compound & case & functional & zero-point correction to the activation barrier (from the adsorbed state) [eV] & zero-point correction to the transition-state energy (relative to the separated reactants) [eV] & zero-point correction to the adsorption energy before reaction [eV] & zero-point correction to the reaction energy (from the separated reactants to the separated products) [eV] \\
\hline
α-cristobalite SiO2(101) surface with 4.9 single silanol groups/nm² & reaction O-H* + Ti(OEt)4 → O-Ti(OEt)3* + EtOH (first ligand exchange), slab area 1.63 nm² per cell & r²SCAN+rVV10 & -0.09 & -0.07 & 0.01 & 0.00 \\